Simulation summary

When AlHf4C3 (P6_3/mmc, hexagonal) (fixed Hf4InC3 cell) is calculated with HSE06 hybrid DFT, the density of states within about 0.4 eV of the Fermi level is 0.181 states/eV per atom.